Simulation summary

1. triclinic N4 Ti1 Zr3 (P1̄), substitutional carbon on the nitrogen site (CN) (next to 1 Ti and 5 Zr), 1 in 16: HSE06 density of states within about 0.4 eV of the Fermi level 0.315 states/eV per atom
2. Hf2TiNi2 (C2/m), Pd substituting for Ni, 1 in 14: HSE06 (remark: doubtful: the cells may differ in a second way, such as a distortion that only some of them made, so their differences needn't come from the stated change) density of states within about 0.4 eV of the Fermi level 0.745 states/eV per atom
3. tetragonal Ag1 Sn2 (I4/mmm), neutral antisite tin on the silver sublattice (SnAg), 27-atom cell: HSE06 density of states within about 0.4 eV of the Fermi level 0.358 states/eV per atom
4. monoclinic C1 Si3 Sn1 (Cm), neutral vacant tin site (VSn) (4-fold site), 30-atom cell: r2SCAN density of states within about 0.4 eV of the Fermi level 0.191 states/eV per atom